Calculated properties

- gaseous RhCp(CO)(NCMe), name: (acetonitrile)(carbonyl)(cyclopentadienyl)rhodium: ωB97M-V//ωB97X-D3(BJ) N 2p component of the MO hosting the attached electron after anion rearrangement 34 %, Rh 4d component of the MO hosting the attached electron after anion rearrangement 28 %, C 2p component of the MO hosting the attached electron after anion rearrangement 24 %, Rh 5s component of the MO hosting the attached electron after anion rearrangement 7 %, C 2s component of the MO hosting the attached electron after anion rearrangement 4 %, ⟨r²⟩^(1/2) of the extra electron's orbital in the rearranged anion 2.1 Å